Simulation summary

adsorbed CH3C(O)CHCHCHCHCH on Mo(110); rev-vdW-DF2; minimum bond length from adsorbed-species carbon to surface molybdenum: 2.17 Å; minimum bond length from adsorbed-species hydrogen to surface molybdenum: 2.02 Å; minimum bond length from adsorbed-species oxygen to surface molybdenum: 2.13 Å; maximum C-C bond length within the adsorbate: 1.50 Å; longest C–H bond in the adsorbed species: 1.16 Å; intramolecular C–O bond length of the adsorbed species: 1.38 Å